First-principles data

- TiCu5Sb in P4/mmm: PET-OMat-S (machine-learned potential) C44 29.38 GPa, VRH Poisson's ratio 0.399, polycrystalline longitudinal sound velocity 4.189 km/s, polycrystalline transverse sound velocity 1.718 km/s, Debye temperature (elastic) 232.9 K
- AgGa5S4Se4 in P-42m: PET-OMat-S (machine-learned potential) C44 15.65 GPa, ω_max(Γ) of the simulation cell 337.0 1/cm, VRH Poisson's ratio 0.280, polycrystalline longitudinal sound velocity 3.403 km/s, polycrystalline transverse sound velocity 1.881 km/s, Debye temperature (elastic) 215.2 K
- CuRhPt2Al4 in P4mm: PET-OMat-S (machine-learned potential) C44 84.71 GPa, VRH Poisson's ratio 0.402
- K2SCl4I2 in I4/m: GGA-PBEsol C44 5.58 GPa, ω_max(Γ) of the simulation cell 329.8 1/cm, VRH Poisson's ratio 0.327, polycrystalline longitudinal sound velocity 2.450 km/s, polycrystalline transverse sound velocity 1.241 km/s, Debye temperature (elastic) 133.7 K
- Ca2Pt3Cu in R-3m: PET-OMAD-S (machine-learned potential) C44 40.17 GPa, VRH Poisson's ratio 0.303, polycrystalline longitudinal sound velocity 4.134 km/s, polycrystalline transverse sound velocity 2.198 km/s, Debye temperature (elastic) 280.8 K
- SrPtMg2Si in I4mm: PET-OMAD-S (machine-learned potential) C44 27.38 GPa, VRH Poisson's ratio 0.302, polycrystalline longitudinal sound velocity 4.239 km/s, polycrystalline transverse sound velocity 2.256 km/s, Debye temperature (elastic) 268.9 K
- BeZn3S4 in P-43m: LDA C44 57.95 GPa, VRH Poisson's ratio 0.294, polycrystalline longitudinal sound velocity 6.064 km/s, polycrystalline transverse sound velocity 3.275 km/s, Debye temperature (elastic) 420.8 K
- ScInS2 in R3m: GGA-PBEsol C44 23.84 GPa, VRH Poisson's ratio 0.264, polycrystalline longitudinal sound velocity 4.639 km/s, polycrystalline transverse sound velocity 2.625 km/s, Debye temperature (elastic) 312.4 K
- W2Au3Zn in P4/mmm: PET-OMat-S (machine-learned potential) C44 67.19 GPa, VRH Poisson's ratio 0.383, polycrystalline longitudinal sound velocity 3.637 km/s, polycrystalline transverse sound velocity 1.586 km/s, Debye temperature (elastic) 209.7 K
- ZrPtGe in F-43m: LDA C44 82.23 GPa, VRH Poisson's ratio 0.326, polycrystalline longitudinal sound velocity 4.979 km/s, polycrystalline transverse sound velocity 2.531 km/s, Debye temperature (elastic) 316.6 K
- AgAlSnTe4 in I-4: MACE-MPA-0 (machine-learned potential) C44 18.56 GPa, VRH Poisson's ratio 0.282, polycrystalline longitudinal sound velocity 2.833 km/s, polycrystalline transverse sound velocity 1.561 km/s, Debye temperature (elastic) 158.7 K
- Rb2LiRhBr6 in P-3m1: SevenNet-0+D3(BJ) (machine-learned potential) C44 0.93 GPa, VRH Poisson's ratio 0.377, polycrystalline longitudinal sound velocity 2.038 km/s, polycrystalline transverse sound velocity 0.905 km/s, Debye temperature (elastic) 99.43 K
- LiNbTeO6 in R3: PET-OMat-S (machine-learned potential) C44 112.0 GPa, VRH Poisson's ratio 0.184, polycrystalline longitudinal sound velocity 6.789 km/s, polycrystalline transverse sound velocity 4.224 km/s, Debye temperature (elastic) 607.8 K
- Y3AlSb4 in R3m: SevenNet-0 (machine-learned potential) C44 3.79 GPa, VRH Poisson's ratio 0.423, polycrystalline longitudinal sound velocity 3.295 km/s, polycrystalline transverse sound velocity 1.200 km/s, Debye temperature (elastic) 120.5 K
- In5NP4 in I-4: GFN1-xTB (tight binding) C44 33.10 GPa, VRH Poisson's ratio 0.328, empirically estimated Vickers hardness 3.920 GPa, polycrystalline longitudinal sound velocity 4.584 km/s, polycrystalline transverse sound velocity 2.320 km/s, Debye temperature (elastic) 266.5 K
- CsMgBiBr6 in P312: SevenNet-0 (machine-learned potential) C44 4.53 GPa, VRH Poisson's ratio 0.323, polycrystalline longitudinal sound velocity 2.126 km/s, polycrystalline transverse sound velocity 1.086 km/s, Debye temperature (elastic) 104.2 K
- NbZr4Zn3 in P4/mmm: PET-OMat-S (machine-learned potential) C44 57.01 GPa, VRH Poisson's ratio 0.359, polycrystalline longitudinal sound velocity 4.598 km/s, polycrystalline transverse sound velocity 2.159 km/s, Debye temperature (elastic) 270.2 K
- La2Co2SnSi in P4mm: MACE-MPA-0 (machine-learned potential) C44 20.61 GPa, VRH Poisson's ratio 0.282, polycrystalline longitudinal sound velocity 3.747 km/s, polycrystalline transverse sound velocity 2.064 km/s, Debye temperature (elastic) 245.2 K
- V4NbB4 in I4/m: PET-OMat-S (machine-learned potential) C44 88.65 GPa, VRH Poisson's ratio 0.223, polycrystalline longitudinal sound velocity 8.101 km/s, polycrystalline transverse sound velocity 4.838 km/s, Debye temperature (elastic) 711.7 K
- BeAg2SnTe4 in I-42m: PET-OMAD-S (machine-learned potential) C44 20.54 GPa, VRH Poisson's ratio 0.357, polycrystalline longitudinal sound velocity 3.337 km/s, polycrystalline transverse sound velocity 1.572 km/s, Debye temperature (elastic) 170.6 K
- rhombohedral BaTiO3: PET-OMAD-S (machine-learned potential) C44 40.22 GPa, VRH Poisson's ratio 0.297, polycrystalline longitudinal sound velocity 5.541 km/s, polycrystalline transverse sound velocity 2.977 km/s, Debye temperature (elastic) 423.3 K; vs expt.: BaTiO3 (P4mm): Poisson's ratio 0.34 (296 K), longitudinal speed of sound 5.64 km/s, transverse speed of sound 3.16 km/s (298 K, poled ceramic, constant D)
- Nb2Ru3Sn2 in R3m: MACE-MPA-0 (machine-learned potential) C44 67.27 GPa, VRH Poisson's ratio 0.334, polycrystalline longitudinal sound velocity 5.715 km/s, polycrystalline transverse sound velocity 2.857 km/s, Debye temperature (elastic) 366.6 K
- Ni6SiAs in P4/mmm: PET-OMat-S (machine-learned potential) C44 97.47 GPa, VRH Poisson's ratio 0.310, polycrystalline longitudinal sound velocity 6.130 km/s, polycrystalline transverse sound velocity 3.219 km/s, Debye temperature (elastic) 480.7 K
- CoNi2 in I4/mmm: EAM (force field) C44 66.29 GPa, VRH Poisson's ratio 0.317, polycrystalline longitudinal sound velocity 5.101 km/s, polycrystalline transverse sound velocity 2.639 km/s, Debye temperature (elastic) 386.4 K